DFT results

CaCo2SiP [#107], Rh dopant on a Co site, site fraction 1/10 by r2SCAN meta-GGA → substitution energy E_sub -0.75 eV
1T-TiS2 [P-3m1], Pd substituting for Ti, 1 in 9 by r²SCAN+rVV10 → substitution energy E_sub 4.22 eV
Sc5CCl8 [#12], I dopant on a Cl site (site 2 of 4), site fraction 1/16 by mBEEF (remark: doubtful: it includes the strain energy of another functional's geometry) → substitution energy E_sub 1.66 eV
3R-GaSe, Mg dopant on a Ga site (site 1 of 2), site fraction 1/14 by mBEEF (remark: doubtful: it includes the strain energy of another functional's geometry) → substitution energy E_sub 0.10 eV